First-principles data

C2H12Fe2N2O10P2 [P2_1/c] was studied in HSE06, where its size of the largest magnetic moment inside any iron atomic sphere equals 4.08 μB.
Within HSE06, K3AgCu2F9 [P-3m1] is found to have a size of the largest magnetic moment inside any copper atomic sphere of 0.89 μB, a size of the largest magnetic moment inside any silver atomic sphere of 0.43 μB and a size of the largest magnetic moment inside any fluorine atomic sphere of 0.11 μB.
Within HSE06, MgTiMo(PO4)3 [R3c] is found to have a size of the largest magnetic moment inside any molybdenum atomic sphere of 1.64 μB.
BaMo6S8 [R-3] was studied in HSE06, where its size of the largest magnetic moment inside any molybdenum atomic sphere equals 0.17 μB.
Cr(BF4)2 [C2/c] was studied in HSE06, where its size of the largest magnetic moment inside any chromium atomic sphere equals 3.21 μB.
Within HSE06, V3MoS6 [P6322] is found to have a size of the largest magnetic moment inside any vanadium atomic sphere of 1.37 μB and a size of the largest magnetic moment inside any molybdenum atomic sphere of 0.69 μB.
Within HSE06, SrNb5Se8 [C2/m] is found to have a size of the largest magnetic moment inside any niobium atomic sphere of 0.21 μB.
Within HSE06, Ra2CrUO6 [Fm-3m] is found to have a size of the largest magnetic moment inside any chromium atomic sphere of 2.52 μB and a size of the largest magnetic moment inside any uranium atomic sphere of 0.87 μB.
Ag5OF4 [I4/m] was studied in HSE06, where its size of the largest magnetic moment inside any oxygen atomic sphere equals 0.39 μB and its size of the largest magnetic moment inside any silver atomic sphere equals 0.12 μB.
Within HSE06, Sr3Sn2MoO9 [C2/m] is found to have a size of the largest magnetic moment inside any molybdenum atomic sphere of 1.06 μB.
V2OF7 [Pc] was studied in HSE06, where its size of the largest magnetic moment inside any vanadium atomic sphere equals 0.73 μB.
La4CeP5 [I4/m] was studied in HSE06, where its size of the largest magnetic moment inside any cerium atomic sphere equals 0.99 μB.
Within HSE06, NiGeF6 [P-31c] is found to have a size of the largest magnetic moment inside any nickel atomic sphere of 1.78 μB.
Sm3Os2O10 [P-1] was studied in HSE06 (remark: 4f moments left out), where its size of the largest magnetic moment inside any osmium atomic sphere equals 0.66 μB and its size of the largest magnetic moment inside any oxygen atomic sphere equals 0.10 μB.
RbCuF3 [P4/mbm] was studied in HSE06, where its size of the largest magnetic moment inside any copper atomic sphere equals 0.81 μB.
YbS2Cl2 [P-1] was studied in HSE06, where its size of the largest magnetic moment inside any ytterbium atomic sphere equals 0.31 μB.
Cs2CoBr2F2 [C2/m] was studied in HSE06, where its size of the largest magnetic moment inside any cobalt atomic sphere equals 2.53 μB.
CoSnF4 [C2] was studied in HSE06, where its size of the largest magnetic moment inside any cobalt atomic sphere equals 2.63 μB.
nickel chlorostannate (NiSnCl6) [P-31c] was studied in HSE06, where its size of the largest magnetic moment inside any nickel atomic sphere equals 1.69 μB.
Within HSE06, Rb2U3NbO12 [C2/m] is found to have a size of the largest magnetic moment inside any uranium atomic sphere of 0.86 μB.
MgW4O12 [P-42m] was studied in HSE06, where its size of the largest magnetic moment inside any tungsten atomic sphere equals 0.13 μB.
Within HSE06, FeSc7Cl12 [R-3] is found to have a size of the largest magnetic moment inside any iron atomic sphere of 1.10 μB and a size of the largest magnetic moment inside any scandium atomic sphere of 0.16 μB.
CdMnBr4 [R-3m] was studied in HSE06, where its size of the largest magnetic moment inside any manganese atomic sphere equals 4.58 μB.
KMnNpCl6 [P-31c] was studied in HSE06, where its size of the largest magnetic moment inside any manganese atomic sphere equals 4.50 μB and its size of the largest magnetic moment inside any neptunium atomic sphere equals 3.69 μB.
Within HSE06, CdMnInCl5 [C2/c] is found to have a size of the largest magnetic moment inside any manganese atomic sphere of 4.35 μB.
Rb2RaU2O7 [I4/mmm] was studied in HSE06, where its size of the largest magnetic moment inside any uranium atomic sphere equals 0.83 μB.
Na3FeO3 [P2_1/c] was studied in HSE06, where its size of the largest magnetic moment inside any iron atomic sphere equals 3.72 μB and its size of the largest magnetic moment inside any oxygen atomic sphere equals 0.21 μB.
Ca2MnAl2Si3O13 [P21/m] was studied in HSE06, where its size of the largest magnetic moment inside any manganese atomic sphere equals 2.60 μB.
Within HSE06, Cs2NaZrI6 [C2/m] is found to have a size of the largest magnetic moment inside any zirconium atomic sphere of 0.67 μB.
La2Ni2O5 [C2/c] was studied in HSE06, where its size of the largest magnetic moment inside any nickel atomic sphere equals 1.65 μB.
Within HSE06, quadruple perovskite GdCu3Fe4O12 is found to have a size of the largest magnetic moment inside any gadolinium atomic sphere of 6.95 μB and a size of the largest magnetic moment inside any iron atomic sphere of 3.98 μB.
Within HSE06, Rb2HgAuI6 [C2/m] is found to have a size of the largest magnetic moment inside any gold atomic sphere of 0.25 μB.